Calculated properties

compound  space group  system  functional  remark  result  measured
CdI2-type SnSe₂  -  +1.5% biaxial strain in the (10-10) plane, other dimensions held  r2SCAN+D3(BJ)  -  mean electron mass 0.35 electron masses  unstrained SnSe2 (trigonal, P-3m1): electron mass 2.9 m_e (density-of-states)
Ta₃NbW₂C₃  #156  P3m1 order with 12% unlike pairs  PBEsol  -  energy of formation -0.46 eV per atom  -
Nb8Ru3Cu5  P4mm  -  PBEsol  -  lowest optical phonon at the zone centre (negative if imaginary) 57.30 cm⁻¹  -
Ga₄P₃Bi  #121  -  r²SCAN  -  volume 22.7 Å³ per atom  -
MnPd₄Cu₃Ni  #42  at 6 GPa  PBEsol  -  lattice constant a 3.730 Å; lattice constant b 11.01 Å; lattice constant c 10.97 Å; density 10.76 g/cm³; mean distance to the nearest neighbour 2.520 Å; shortest distance from Pd to its first shell of neighbours 2.493 Å  -
Zr₆RuGa₂  #189  -  LDA  -  density of states within about 0.2 eV of the Fermi level 0.950 states/eV per atom  -
NbW3Ni4Ge4  Pm  -  optB88-vdW  -  theoretical band gap 0.00 eV  -
UMn₂Ge₂  #139  -  LDA  doubtful: it includes the strain energy of another functional's geometry  energy of formation -0.06 eV per atom  -
Pb₂GaNbO₆  #225  -  r²SCAN  -  hole mass (harmonic mean over directions) 0.486 m_e  -
BaAl₂GeO₆  #148  -  r²SCAN  -  shear modulus (Hill average) 59.25 GPa; Young's modulus (Hill average) 153.2 GPa; elastic constant C11 308.6 GPa; elastic constant C12 81.89 GPa; elastic constant C13 34.76 GPa  -
Pb4GeS5  I4  -2.4% biaxial strain in the (001) plane, other dimensions held  PET-OMAD-S (machine-learned potential)  -  energy relative to the unstrained cell 14.07 meV/atom; mean in-plane stress, positive in tension -4.061 GPa  -
W₂CoAg  #25  at 4 GPa  vdW-DF  -  theoretical band gap 0.00 eV  -
Ca₄AsS₂Cl  #139  -  PET-OMAD-S (machine-learned potential)  -  volume 23.5 Å³ per atom  -
Ni₂AuIn  #221  -  LAK  doubtful: it includes the strain energy of another functional's geometry  energy of formation 0.06 eV per atom  -
Pb3Hf2S7  I4/mmm  -  r2SCANh  -  theoretical band gap 1.52 eV  -
Hf₂W₂N₃  #44  -2% biaxial strain in the (010) plane  r²SCAN  -  longest distance from W to its first shell of neighbours 2.269 Å; strain normal to the (010) plane 0.985 %  -